DFT results

HSE06 predicts that BeCdSi2As4 (I-4) has a calculated least direct gap of 1.85 eV.